Computed values

| Compound | Space group | System | Functional | Remark | Result |
|---|---|---|---|---|---|
| ZrTiGe2Si2 | F222 | - | GGA-PBE | - | lattice constant a 5.081 Å; lattice constant b 8.679 Å; lattice constant c 8.918 Å; density 5.751 g/cm³; mean distance to the nearest neighbour 2.655 Å; shortest distance between two atoms 2.642 Å |
| AuRb | Pm3̄m, #221 | zinc on the gold site, 1 in 16 | GGA-PBE | doubtful | net spin moment of the cell 0.245 μB; largest spin moment on one atom 0.033 μB |